DFT results

| Compound | Case | Theory | Remark | Reactant adsorption energy before reaction (negative means binding) [eV] | Reaction energy from the separated reactants to the product [eV] |
|---|---|---|---|---|---|
| Ge(100)-(2×1), with one Cl on each dimer atom | etch step (*Ge)2GeCl2 + Cl2(g) → (*Ge)GeCl3 + *GeCl (Cl2 breaking the Ge-Ge back bond; once the site has reacted with 1 Cl2), 1.28 nm² cell | rev-vdW-DF2//r2SCAN+rVV10 | not checked against measurements; includes the strain of a crowded layer | -0.19 | -2.01 |